{"formula": "NaOH·H2O", "sg": "Pbca, #61", "case": "electron transport", "xc": "HSE06 with spin–orbit coupling", "Seebeck coefficient S at T = 300 K and doping concentration 1e+18 cm⁻³ [μV K⁻¹]": -404, "Seebeck coefficient S at T = 300 K and doping concentration 1e+19 cm⁻³ [μV K⁻¹]": -213, "Seebeck coefficient S at T = 300 K and doping concentration 1e+20 cm⁻³ [μV K⁻¹]": -68}
{"formula": "Zn2SrO3", "sg": "Immm, #71", "case": "electron transport", "xc": "r2SCAN with spin–orbit coupling", "Seebeck coefficient S at T = 300 K and doping concentration 1e+18 cm⁻³ [μV K⁻¹]": -341, "Seebeck coefficient S at T = 300 K and doping concentration 1e+19 cm⁻³ [μV K⁻¹]": -158, "Seebeck coefficient S at T = 300 K and doping concentration 1e+20 cm⁻³ [μV K⁻¹]": -44}
{"formula": "AlFeAg2O4", "sg": "P-3m1, #164", "xc": "r2SCAN+U and PBEsol+U", "vibrational frequency with the highest IR intensity [1/cm]": 347, "integrated intensity of the strongest infrared absorption band [km/mol]": 1874, "total intensity of the IR-active modes [km/mol]": 5747, "maximum polar-mode LO frequency ω_LO [1/cm]": 768}
{"formula": "BaSrAgSb", "sg": "F-43m", "xc": "r2SCAN+rVV10", "specific heat at constant volume at 298 K [kJ/(kg K)]": 0.217}